Simulation summary

[r2SCAN meta-GGA] α-Al2O3 (R-3c), Zn on Al's site next to interstitial H, charge 0 (remark: such values missed their lab check, which had only other elements): Al 2p binding energy shift relative to defect-free bulk in the initial-state approximation (single atom 2.5 Å from the defect centre) = 0.17 eV, initial-state Al 2p core-level binding-energy shift relative to the perfect crystal (single atom 2.6 Å from the defect center, lower value of the 2 inequivalent sites at that distance) = -0.04 eV, initial-state chemical shift of the aluminum 2p binding energy, referenced to the perfect lattice, for the atom with the higher value of 2 distinct kinds lying 2.6 Å from the centre of the defect = 0.03 eV, Al 2p binding energy shift relative to defect-free bulk in the initial-state approximation (single atom 2.7 Å from the defect centre) = -0.03 eV, Al 2p binding energy shift relative to defect-free bulk in the initial-state approximation (single atom 3.0 Å from the defect centre) = 0.06 eV